First-principles data

Pb₅S₄Te (I4/m), (110) surface, thickness t = 6.7 Å | GGA-PBE (remark: doubtful: it includes the strain energy of another functional's geometry) | γ_surf: 0.32 J m-2
CoFe (P2₁/m), (010) surface, thickness t = 5.9 Å | AM05 (remark: doubtful: it includes the strain energy of another functional's geometry) | γ_surf: 2.89 J m-2